First-principles data

Crystal; Theory; Remark; Result
Rh(CH2CHCHCH)/Rh(100); rev-vdW-DF2; -; "adsorbate net charge from Bader charge analysis -0.21 e; work function change upon adsorption at one adsorbate per 1.16 nm² -0.71 eV; highest-frequency harmonic mode of the adsorbate 3079 cm⁻¹"
Al(CH3)2BrCl* → Al(CH3)2Cl* + Br* on D0₂₃-ZrAl3(110), Al-terminated; rev-vdW-DF2; DFT didn't follow the whole path; "breaking Al-Br bond distance at the TS 2.99 angstrom; TS imaginary mode frequency with a frozen slab (absolute value) 50 cm⁻¹; net adsorbate charge at the transition state from Bader analysis -0.95 e; ZPE correction to the forward barrier -0.01 eV"